[PBEsol ΔSCF on r2SCAN+rVV10 geometries] α-cristobalite SiO2(101) with 4.9 single silanols per nm², N atom (in C7H11HfN; bonded to 2 C and Hf; accepting an H bond from O) of the adsorbed product of the step O-Hf(C5H5)(NMe2)2* + H → O-Hf(C5H5)(NMe2)* + HNMe2 (earlier: HfCp(NMe2)3 binds at O-H and loses NMe2 as HNMe2), coverage 0.61 per nm² (remark: not checked against measurements; the product may have lower forms): N 1s core-level shift (CLS) from the N site with 2 C and one Hf as bonded neighbors in gas-phase Hf(C5H5)(NMe2)3 = -0.01 eV